## amorphous In-Ga-Zn-O (In:Ga:Zn = 1:1:2), O atom (neighbours Zn at 1.94 Å (which has 3 O), Zn at 1.96 Å (4 O), Zn at 2.11 Å (4 O), Zn at 2.26 Å (4 O); 2.72 Å from the defect) at an O vacancy (charge 0; the missing O was bonded to 1 In, 1 Ga and 2 Zn; nearest metals Ga at 1.7 Å, Zn at 1.7 Å, In at 1.8 Å, Zn at 2.3 Å and In at 3.4 Å)
LAK with a full core hole on r2SCAN geometries results
remark: such values missed their lab check; a learned potential made the glass
E_onset(with defect) − E_onset(without defect) for the same atom's O K-edge absorption: -0.10 eV
change in oxygen K-edge X-ray absorption centroid energy from that of the same atom without the defect: -0.23 eV

## underdense amorphous InGaZnO₄ of density 5.24 g/cm³, O atom (neighbours Ga at 1.89 Å (which has 4 O), In at 2.12 Å (3 O), In at 2.15 Å (5 O); 3.39 Å from the defect) at an O vacancy (charge 0; the missing O was bonded to 2 In and 2 Zn; nearest metals In at 1.5 Å, Zn at 2.3 Å, In at 2.3 Å, Zn at 3.3 Å and Ga at 3.4 Å)
r2SCAN with a full core hole results
remark: such values missed their lab check; a learned potential made the glass
E_onset(with defect) − E_onset(without defect) for the same atom's O K-edge absorption: -0.61 eV
change in oxygen K-edge X-ray absorption centroid energy from that of the same atom without the defect: -0.27 eV